Simulation summary

We ran r²SCAN on N1 Ti4 (Cmmm, No. 65) and found that its rms Fermi velocity is 2.87 10⁵ m/s, its ω_p (E ∥ a) is 2.30 eV, its unscreened plasma frequency along b is 2.21 eV and its unscreened plasma frequency along c is 3.45 eV.

When O6 Rh1 Y3 (R-3, No. 148) is calculated with r²SCAN, the mean atomic volume is 13.7 Å³/atom.

When O3 Rb2 Te1 (C2/m, No. 12) is calculated with HSE06, the ion-clamped dielectric constant is 2.53, the lowest zone-center optical phonon frequency is -46 cm^-1 and the frequency of the highest optical mode at the Γ point (LO–TO splitting included) is 797 cm^-1.

When Ag10 Al2 La1 (C2/m, No. 12) (ISPIN = 1) is calculated with r²SCAN, the E_f is -0.16 eV atom⁻¹.

We ran r²SCAN on sulvanite-type Cu3VTe4 and found that its modulus of elasticity in shear is 21 GPa and its Young's modulus E is 52 GPa.

When Hf2 N3 Y1 (P6_3/mmc, No. 194) (spin-orbit: if heavy) is calculated with the Boltzmann equation for a metal (r2SCAN, scaled by Ziman's formula, with PBEsol's spin-orbit correction), the phonon-limited electrical resistivity at 77 K from the Ziman formula is 2.18 μΩ-cm.

When the (230) surface of Li3AsO4 (Pmn21) is calculated with r²SCAN, the surface formation energy is 0.57 J/m2.

We ran r2SCAN+rVV10 on As3 In5 Se3 (Cm, No. 8) and found that its crystallographic density D_x is 5.42 g/cm^3, its energy relative to competing phases is 17 meV atom⁻¹ and its crystal binding energy relative to isolated atoms is 3.26 eV atom⁻¹.

When tetragonal CuCr2O4 (I4_1/amd, No. 141) (element: Cu) is calculated with r2SCAN+U, harmonic, the minimum Γ-point optical phonon frequency using r2SCAN with a Hubbard U correction (imaginary modes negative) is 50 cm^-1, the max. phonon frequency at q = 0 (r2SCAN+U, without NAC) is 646 cm^-1, the r2SCAN+U frequency of the lowest cell-doubling zone-boundary phonon (imaginary modes listed as negative) is 50 cm^-1, the wavenumber of the largest imaginary mode at the r²SCAN+U level (written as negative, 0 if absent) is 0 cm^-1, the maximum phonon frequency (r2SCAN+U) is 648 cm^-1 and the average vibrational frequency from r2SCAN with a Hubbard U correction is 392 cm^-1.

We ran r2SCAN+U on Ba1 Ca1 Cu2 O4 (P4/mmm, No. 123) and found that its modulus of elasticity in shear is 68 GPa and its Young's modulus E is 173 GPa.

We ran r²SCAN on the Ag6 Au7 (01-12) surface (R-3m, No. 166) and found that its surface formation energy is 0.87 J/m2.

When the Na1 Sc1 Te2 (10-11) surface (R-3m, No. 166) is calculated with r²SCAN, the surface formation energy is 0.44 J/m2.

We ran r²SCAN on FeCo3Ge (Cmcm) and found that its crystallographic density D_x is 8.86 g/cm^3, its energy relative to competing phases is 36 meV atom⁻¹, its crystal binding energy relative to isolated atoms is 4.66 eV atom⁻¹ and its D(E_F) is 0.50 per eV per atom.

We ran r²SCAN on Li1 Mg1 O6 Te1 Y1 (P2_1, No. 4) (ISPIN = 1) and found that its mean atomic volume is 11.3 Å³/atom.

When Ag3 Pd6 Te1 (P2/m, No. 10) (temperature: 300) is calculated with r²SCAN, the four-phonon contribution to the total scattering rate of heat-carrying phonons at 300 K (BTE, r2SCAN) is 14.4 % and the MFP below which phonons contribute 50% of κ_lat at 300 K (r²SCAN, BTE) is 3.8 nm.

When Bi1 La4 Te7 (P-42m, No. 111) is calculated with r2SCAN+rVV10, with independent particles, the 365 nm k value of the film is 1.81 and the n (film, λ = 365 nm) is 3.16.